Relaxed structures from a DFT study of Au on Ga's site at the Ga core of the 90° Shockley partial in GaAs (F-43m)

They can include metastable forms and reference structures, such as a clean host or a free molecule. Learned potentials proposed many of the starting structures, and made any amorphous part.

The defect in the dipole's cell (As288AuGa287), relaxed in r2SCAN:
576
Lattice="19.6274 -19.6999 0.0151 21.968 19.6999 -0.0305 0 0 16.0337" pbc="T T T"
As 20.441 -16.822 0.01
Ga 22.735 -15.996 0.012
As 15.685 -13.529 0.01
As 22.636 -13.539 0.008
Ga 18.008 -12.708 0.012
As 10.982 -10.253 0.021
As 17.974 -10.248 0.009
Ga 20.295 -9.433 0.006
As 20.327 -6.974 0.007
As 27.207 -6.996 0
Ga 22.645 -6.153 0.003
Ga 29.508 -6.201 0.02
Ga 8.589 -6.133 0.018
Ga 15.702 -6.133 0.005
As 8.492 -3.681 0.017
As 15.826 -3.673 0.006
As 22.763 -3.692 0.002
As 29.562 -3.742 0.013
Ga 3.811 -2.867 0.013
Ga 18.186 -2.86 0.004
Ga 25.083 -2.865 -0.006
As 18.518 -0.415 0.007
Ga 1.11 0.419 0.02
As 35.447 2.831 0.003
As 21.111 2.874 0.004
Ga 23.449 3.707 -0.003
Ga 37.761 3.714 -0.012
Ga 16.513 3.771 -0.001
As 30.601 6.106 0.031
As 16.706 6.203 0.001
As 23.574 6.161 -0.002
Ga 12.191 6.978 -0.013
Ga 19.002 6.993 -0.01
Ga 25.905 6.973 0.002
Ga 32.939 6.959 -0.001
As 19.025 9.443 0
As 25.942 9.433 -0.002
Ga 14.435 10.222 0.022
Ga 21.321 10.266 -0.009
Ga 28.268 10.254 0.01
As 21.282 12.723 -0.011
As 28.24 12.716 -0.006
Ga 16.691 13.475 -0.011
Ga 23.584 13.544 -0.014
As 23.474 16 -0.023
Ga 18.851 16.806 -0.021
As 3.449 -0.417 0.077
Ga 7.906 0.383 0.052
Ga 30.582 3.621 0.085
As 14.406 12.66 0.065
Ga 31.871 -3.012 0.214
Ga 13.829 0.636 0.252
As 32.427 -0.622 0.723
Ga 11.596 0.468 1.304
As 34.721 -0.61 1.741
Ga 12.179 -6.058 1.943
As 12.234 -3.578 1.851
As 28.787 -0.474 1.948
Ga 24.318 0.426 1.933
As 10.964 2.75 1.885
Ga 8.735 6.991 1.943
As 16.987 -16.812 2.011
Ga 19.294 -15.983 2.015
As 19.179 -13.531 2.012
As 26.069 -13.511 1.986
Ga 14.476 -12.743 2.016
Ga 21.486 -12.714 2.009
As 14.47 -10.262 2.009
As 21.446 -10.259 2.007
As 28.323 -10.273 1.987
Ga 30.63 -9.513 2.001
Ga 9.817 -9.393 2.03
Ga 16.805 -9.431 2.015
Ga 23.749 -9.435 2.006
As 30.61 -7.083 2.008
As 16.842 -6.962 2.02
As 23.773 -6.982 2.005
As 9.828 -6.904 2.017
Ga 26.078 -6.179 2
Ga 19.179 -6.149 2.012
As 5.023 -3.674 2.026
As 19.303 -3.688 2.018
As 26.167 -3.72 1.998
Ga 35.105 -3.029 2.007
Ga 21.64 -2.856 2.002
Ga 28.469 -2.932 2.013
Ga 14.669 -2.781 1.982
As 21.963 -0.408 1.985
Ga 17.463 0.431 2.027
Ga 39.275 0.436 1.971
As 4.257 2.869 1.998
As 17.633 2.889 1.994
As 24.623 2.873 1.987
Ga 34.155 3.577 2.008
Ga 6.515 3.749 1.958
Ga 19.957 3.703 1.999
Ga 26.998 3.67 1.998
Au 13.188 3.875 2.034
As 27.084 6.138 2
As 34.103 6.076 1.995
As 20.115 6.157 2.001
As 13.391 6.321 1.989
Ga 29.433 6.943 2.041
Ga 22.425 6.986 2.002
Ga 15.646 7.084 2.01
As 22.468 9.445 2
As 29.461 9.429 2.014
As 15.618 9.499 2.025
Ga 17.903 10.284 2.007
Ga 24.783 10.269 2.001
As 17.848 12.722 2.006
As 24.759 12.73 1.995
Ga 20.13 13.544 1.996
Ga 27.077 13.565 2.001
As 20.012 15.993 1.983
Ga 22.291 16.825 1.98
As 21.961 19.28 1.984
Ga 32.892 -6.297 2.115
Ga 7.346 -2.804 2.065
As 15.164 -0.354 2.063
Ga 4.654 0.418 2.063
As 31.706 2.774 2.138
As 32.854 -3.866 2.239
As 7.037 -0.348 2.2
Ga 31.031 0.4 2.453
As 11.751 -0.414 3.654
Ga 11.183 -2.79 3.925
As 38.076 -0.424 3.913
Ga 27.64 0.406 3.902
Ga 35.693 0.419 3.879
Ga 9.926 3.772 3.91
As 9.901 6.209 3.923
As 20.449 -16.821 4.016
Ga 22.744 -15.995 4.017
As 15.681 -13.541 4.014
As 22.631 -13.544 4.012
Ga 18.006 -12.717 4.013
Ga 24.926 -12.726 4.002
As 10.983 -10.264 4.027
As 17.976 -10.258 4.012
As 24.875 -10.279 4.005
Ga 27.173 -9.487 3.993
Ga 13.307 -9.389 4.005
Ga 20.296 -9.44 4.01
As 27.164 -7.051 4.003
As 20.33 -6.982 4.01
As 13.324 -6.902 3.984
Ga 29.47 -6.334 4.009
Ga 22.643 -6.154 4.006
Ga 15.679 -6.102 4.018
Ga 8.67 -6.013 4.029
As 29.46 -3.918 4
As 36.237 -3.758 4.032
As 22.759 -3.698 4.002
As 15.77 -3.633 4.027
As 8.694 -3.509 4.035
Ga 3.786 -2.879 4.019
Ga 25.073 -2.877 3.997
Ga 18.153 -2.841 4.016
As 3.447 -0.423 4.015
As 25.342 -0.423 3.972
Ga 1.131 0.424 3.994
Ga 20.852 0.424 4.018
As 28.142 2.829 4.024
As 21.12 2.876 3.992
As 35.417 2.861 3.996
As 7.611 2.999 3.981
Ga 16.488 3.701 3.996
Ga 23.46 3.702 3.99
Ga 37.758 3.702 3.977
As 16.677 6.154 4.014
As 23.588 6.163 3.999
Ga 32.941 6.944 4.009
Ga 12.196 7.007 3.983
Ga 18.978 6.964 4.01
Ga 25.919 6.986 4.001
As 12.143 9.444 4.011
As 19.014 9.42 4.008
As 25.966 9.455 4
Ga 14.445 10.211 4.041
Ga 21.31 10.253 4.007
Ga 28.297 10.296 4.01
As 21.273 12.71 4
As 28.303 12.779 4
Ga 16.692 13.492 4.02
Ga 23.574 13.533 3.997
As 23.456 15.988 3.987
Ga 18.853 16.825 3.98
As 18.5 -0.396 4.066
Ga 14.023 0.41 4.081
As 14.184 2.873 4.082
Ga 30.565 3.613 4.132
As 30.595 6.098 4.073
As 14.425 12.638 4.081
Ga 31.668 -3.039 4.242
Ga 8.079 0.604 4.284
As 31.15 -0.636 4.77
Ga 10.309 0.581 5.334
As 28.847 -0.62 5.761
As 34.775 -0.474 5.927
Ga 39.252 0.423 5.927
As 10.94 2.905 5.927
Ga 8.741 6.983 5.942
As 16.964 -16.821 6.015
Ga 19.278 -15.994 6.018
As 19.169 -13.539 6.02
As 26.066 -13.505 6.017
Ga 14.513 -12.702 6.019
Ga 21.479 -12.723 6.017
As 21.438 -10.267 6.016
As 28.322 -10.273 5.994
As 14.489 -10.236 6.006
Ga 30.618 -9.48 6.026
Ga 9.817 -9.398 6.031
Ga 16.821 -9.422 6.014
Ga 23.74 -9.446 6.006
As 16.855 -6.962 6.007
As 23.758 -6.995 6.012
As 30.606 -7.05 6.038
As 9.827 -6.91 6.03
Ga 26.063 -6.207 6.008
Ga 12.176 -6.067 6.013
Ga 19.189 -6.149 6.012
As 26.127 -3.759 6.01
As 4.999 -3.702 6.015
As 19.313 -3.692 6.006
As 12.229 -3.585 6.015
Ga 28.424 -3.025 5.984
Ga 21.649 -2.862 6.007
Ga 35.078 -2.937 6.018
Ga 7.305 -2.817 6.016
As 21.976 -0.414 6.012
Ga 24.296 0.437 5.995
As 4.25 2.876 6.006
As 17.659 2.873 5.998
As 24.604 2.883 6.002
Ga 19.985 3.689 5.998
Ga 26.964 3.698 5.999
Ga 34.235 3.693 6.038
Ga 6.518 3.756 6.01
As 20.121 6.148 6.011
As 13.263 6.162 6.005
As 27.073 6.159 6.012
As 34.157 6.154 6.011
Ga 15.555 6.965 6.023
Ga 22.432 6.976 6.005
Ga 29.417 6.971 6.049
As 15.576 9.408 6.04
As 22.469 9.435 6.008
As 29.455 9.447 6.023
Ga 17.87 10.226 6.012
Ga 24.783 10.256 6.006
As 17.84 12.672 6.011
As 24.751 12.715 6
Ga 20.118 13.533 6.002
Ga 27.066 13.544 5.998
As 20.006 15.991 5.989
Ga 22.289 16.828 5.989
As 21.976 19.288 5.963
Ga 32.899 -6.282 6.094
Ga 14.637 -2.792 6.064
As 6.753 -0.406 6.088
Ga 4.475 0.412 6.052
Ga 17.31 0.424 6.072
Ga 13.223 3.714 6.087
As 32.866 -3.849 6.173
As 14.925 -0.345 6.213
As 31.906 2.827 6.152
Ga 32.548 0.446 6.459
As 10.198 -0.401 7.642
Ga 10.814 -2.787 7.917
As 25.499 -0.421 7.937
Ga 27.891 0.419 7.896
Ga 35.93 0.395 7.882
Ga 9.859 3.766 7.93
As 20.438 -16.823 8.023
Ga 22.731 -15.996 8.019
As 15.687 -13.53 8.027
As 22.635 -13.539 8.019
Ga 18.01 -12.708 8.027
Ga 24.92 -12.681 8.009
As 10.982 -10.255 8.039
As 17.975 -10.248 8.024
As 24.886 -10.238 8.013
Ga 13.318 -9.422 8.016
Ga 20.296 -9.433 8.022
Ga 27.192 -9.446 7.997
As 13.359 -6.953 7.993
As 20.326 -6.973 8.022
As 27.205 -6.996 8.013
Ga 22.644 -6.153 8.018
Ga 29.505 -6.198 8.033
Ga 8.595 -6.122 8.035
Ga 15.708 -6.147 8.019
As 36.227 -3.789 8.005
As 8.501 -3.667 8.035
As 15.834 -3.693 8.015
As 22.762 -3.691 8.016
As 29.56 -3.74 8.028
Ga 3.809 -2.866 8.03
Ga 18.19 -2.866 8.017
Ga 25.082 -2.865 8.009
As 18.528 -0.42 8.014
As 38.225 -0.433 7.964
Ga 1.107 0.417 8.036
Ga 20.848 0.423 7.999
As 35.448 2.83 8.02
As 7.621 2.872 8.001
As 21.126 2.872 8.007
As 28.175 2.858 7.982
Ga 23.46 3.707 8.007
Ga 37.763 3.713 8.004
Ga 16.643 3.757 8.023
As 30.6 6.105 8.047
As 9.848 6.2 7.96
As 16.713 6.191 8.025
As 23.58 6.162 8.014
Ga 12.141 6.989 7.993
Ga 19.005 6.995 8.016
Ga 25.909 6.975 8.019
Ga 32.939 6.958 8.017
As 12.134 9.419 8.004
As 19.024 9.441 8.019
As 25.946 9.436 8.016
Ga 14.43 10.211 8.042
Ga 21.32 10.267 8.011
Ga 28.272 10.259 8.028
As 21.281 12.722 8.007
As 28.245 12.722 8.012
Ga 16.687 13.469 8.007
Ga 23.583 13.544 8.005
As 23.472 16 7.995
Ga 18.849 16.803 7.996
As 3.447 -0.416 8.09
Ga 7.907 0.391 8.071
As 14.372 2.987 8.072
Ga 30.58 3.621 8.101
As 14.404 12.65 8.085
Ga 31.869 -3.01 8.232
Ga 13.89 0.604 8.299
As 32.427 -0.621 8.741
Ga 11.643 0.603 9.318
As 34.721 -0.611 9.758
As 12.243 -3.579 9.87
Ga 24.321 0.426 9.949
As 10.962 2.924 9.909
As 16.99 -16.812 10.028
Ga 19.297 -15.982 10.032
As 19.181 -13.53 10.029
As 26.05 -13.508 10.003
Ga 14.477 -12.746 10.033
Ga 21.49 -12.715 10.025
As 14.472 -10.266 10.026
As 21.447 -10.259 10.023
As 28.309 -10.26 10.003
Ga 30.614 -9.5 10.015
Ga 9.818 -9.392 10.047
Ga 16.808 -9.435 10.032
Ga 23.75 -9.436 10.023
As 30.605 -7.073 10.023
As 16.845 -6.968 10.038
As 23.772 -6.983 10.022
As 9.829 -6.901 10.034
Ga 19.181 -6.151 10.029
Ga 26.078 -6.181 10.017
Ga 12.181 -6.059 9.96
As 5.023 -3.672 10.043
As 19.305 -3.689 10.034
As 26.165 -3.721 10.014
Ga 35.104 -3.03 10.024
Ga 21.642 -2.857 10.019
Ga 28.466 -2.93 10.029
Ga 14.687 -2.821 9.998
As 28.785 -0.472 9.965
As 21.967 -0.407 10.001
Ga 17.5 0.41 10.049
Ga 39.273 0.434 9.987
As 4.232 2.868 10.013
As 17.721 2.868 10.023
As 24.622 2.874 10.005
Ga 34.155 3.576 10.025
Ga 20.019 3.7 10.022
Ga 26.998 3.67 10.015
Ga 6.482 3.752 9.973
Ga 13.197 3.826 9.996
As 27.086 6.139 10.017
As 34.103 6.075 10.012
As 13.269 6.244 10.017
As 20.129 6.155 10.019
Ga 8.708 7.009 9.959
Ga 15.574 6.988 10.026
Ga 22.435 6.988 10.019
As 15.581 9.424 10.041
As 22.472 9.446 10.017
As 29.463 9.43 10.031
Ga 17.87 10.244 10.024
Ga 24.786 10.272 10.018
As 17.831 12.692 10.023
As 24.76 12.732 10.012
Ga 20.116 13.526 10.012
Ga 27.078 13.568 10.018
As 20.004 15.98 10
Ga 22.284 16.818 9.997
As 21.958 19.275 10
Ga 32.89 -6.297 10.131
Ga 7.344 -2.798 10.081
As 15.214 -0.414 10.082
Ga 4.645 0.42 10.079
Ga 29.434 6.944 10.058
As 7.026 -0.345 10.213
As 31.704 2.775 10.154
As 32.852 -3.866 10.255
Ga 31.029 0.401 10.469
As 11.758 -0.376 11.64
Ga 11.191 -2.762 11.928
As 38.076 -0.425 11.93
Ga 27.639 0.406 11.92
Ga 35.693 0.42 11.895
As 14.292 2.852 11.933
Ga 9.837 3.798 11.925
As 20.448 -16.822 12.037
Ga 22.742 -15.994 12.042
As 15.683 -13.542 12.032
As 22.631 -13.544 12.033
Ga 18.008 -12.717 12.032
Ga 24.925 -12.725 12.028
As 10.983 -10.264 12.043
As 17.978 -10.258 12.032
As 24.873 -10.279 12.026
Ga 27.17 -9.488 12.02
Ga 13.309 -9.393 12.021
Ga 20.298 -9.44 12.029
As 27.162 -7.051 12.024
As 20.33 -6.982 12.029
As 13.328 -6.907 11.998
Ga 29.467 -6.33 12.027
Ga 22.644 -6.154 12.025
Ga 15.684 -6.113 12.04
Ga 8.674 -6.005 12.044
As 29.458 -3.915 12.017
As 36.236 -3.762 12.047
As 22.759 -3.698 12.021
As 8.699 -3.498 12.048
Ga 3.783 -2.878 12.035
Ga 25.074 -2.878 12.015
Ga 18.161 -2.847 12.037
As 3.442 -0.423 12.032
As 25.341 -0.423 11.991
Ga 1.127 0.422 12.011
Ga 20.868 0.422 12.041
As 28.14 2.83 12.042
As 21.137 2.874 12.031
As 35.419 2.862 12.012
As 7.56 2.99 11.999
Ga 16.576 3.688 12.014
Ga 23.472 3.703 12.018
Ga 37.76 3.702 11.994
As 16.682 6.143 12.025
As 9.85 6.229 11.954
As 23.595 6.164 12.017
Ga 32.941 6.944 12.025
Ga 12.134 7.033 12.01
Ga 18.98 6.964 12.02
Ga 25.924 6.987 12.018
As 19.011 9.417 12.023
As 12.128 9.457 12.022
As 25.969 9.457 12.017
Ga 21.308 10.252 12.021
Ga 28.3 10.3 12.027
As 21.271 12.708 12.016
As 28.306 12.783 12.016
Ga 16.688 13.487 12.034
Ga 23.572 13.533 12.013
As 23.454 15.987 12.003
Ga 18.851 16.822 11.996
As 15.78 -3.647 12.05
As 18.521 -0.402 12.094
Ga 14.054 0.381 12.063
Ga 30.564 3.613 12.15
As 30.595 6.098 12.09
Ga 14.439 10.202 12.052
As 14.422 12.631 12.094
Ga 31.666 -3.038 12.258
Ga 8.065 0.601 12.294
As 31.149 -0.635 12.787
Ga 10.307 0.587 13.32
As 28.847 -0.62 13.779
As 34.776 -0.474 13.943
Ga 39.252 0.423 13.945
As 10.927 2.911 13.889
Ga 13.203 3.728 13.883
As 16.965 -16.821 14.033
Ga 19.279 -15.994 14.038
As 19.169 -13.539 14.04
As 26.066 -13.508 14.048
Ga 14.513 -12.702 14.036
Ga 21.479 -12.723 14.039
As 21.438 -10.267 14.036
As 28.322 -10.274 14.024
As 14.489 -10.235 14.023
Ga 30.616 -9.476 14.047
Ga 9.818 -9.396 14.046
Ga 16.821 -9.422 14.034
Ga 23.741 -9.446 14.029
As 16.856 -6.961 14.032
As 23.759 -6.995 14.031
As 9.829 -6.907 14.046
Ga 26.064 -6.207 14.029
Ga 12.179 -6.064 14.021
Ga 19.19 -6.149 14.032
As 26.127 -3.759 14.029
As 4.998 -3.703 14.03
As 19.314 -3.693 14.03
As 12.235 -3.58 14.015
Ga 28.424 -3.026 14.004
Ga 21.65 -2.863 14.028
Ga 35.078 -2.937 14.033
Ga 7.305 -2.818 14.03
As 21.979 -0.415 14.039
Ga 24.298 0.437 14.016
As 4.25 2.876 14.036
As 17.649 2.877 14.048
As 24.607 2.883 14.031
Ga 19.979 3.691 14.032
Ga 26.966 3.699 14.021
Ga 6.52 3.753 14.042
As 20.122 6.149 14.022
As 13.258 6.174 13.987
As 27.074 6.159 14.031
As 34.157 6.154 14.028
Ga 8.741 6.981 13.997
Ga 15.554 6.97 14.026
Ga 22.433 6.976 14.02
As 22.469 9.435 14.021
As 29.456 9.448 14.039
Ga 17.87 10.227 14.027
Ga 24.783 10.256 14.02
As 17.84 12.673 14.026
As 24.75 12.715 14.015
Ga 20.118 13.533 14.018
Ga 27.066 13.543 14.013
As 20.006 15.991 14.005
Ga 22.289 16.828 14.006
As 21.976 19.288 13.982
As 30.605 -7.046 14.054
Ga 32.899 -6.281 14.106
Ga 14.645 -2.78 14.076
As 6.747 -0.407 14.104
Ga 4.469 0.412 14.07
Ga 17.32 0.426 14.088
Ga 34.235 3.693 14.054
Ga 29.418 6.972 14.066
As 15.576 9.411 14.051
As 32.866 -3.848 14.187
As 14.933 -0.326 14.217
As 31.906 2.828 14.168
Ga 32.548 0.446 14.475
As 10.172 -0.449 15.606
Ga 10.806 -2.82 15.915
Ga 27.893 0.419 15.915
Ga 35.93 0.395 15.899
As 14.197 3.047 15.943
Ga 24.921 -12.683 16.035
As 24.889 -10.239 16.034
Ga 13.317 -9.418 16.032
Ga 27.195 -9.447 16.025
As 13.357 -6.947 16.008
As 36.229 -3.784 16.02
As 25.501 -0.422 15.957
As 38.226 -0.43 15.982
Ga 20.839 0.424 16.021
As 7.665 2.867 16.023
As 28.179 2.858 16.001
Ga 9.94 3.736 15.953
As 9.894 6.176 15.993
As 12.145 9.417 16.015
